First-principles data

compound & symmetry & case & lab value & method & remark & calculated band gap [eV] \\
\hline
MgHg2Zn2Te5 & R3m & R3m order with 36% unlike pairs & - & HSE06 & - & 1.03 \\
InAl3PSb3 & Pmm2, #25 & - & - & HSE06 & - & 1.10 \\
S & Pnnm, #58 & at 1.5 GPa & S (native sulfur, Fddd) at ambient pressure: band gap 2.6 eV (approximate) & HSEsol & - & 2.82 \\
ZnZr & Pm-3m & on the lattice of CuZr & - & r²SCAN & - & 0.00 \\
gillespite-type SrCrSi4O10 & - & - & - & PBEsol+DMFT & - & 3.30 \\
Ti2PBi & P6_3/mmc, #194 & in the unit cell of Ti2PSb & - & HSE06 & - & 0.00 \\
intermetallic Co2Pt2PdNi & P4mm, #99 & under biaxial strain of +0.75% in the (001) plane & - & mBEEF & - & 0.00 \\
SnPt3S4Se4 & P3m1, #156 & - & - & SCAN & doubtful: the gap is so narrow that the bands may be crossed or inverted & 0.11 \\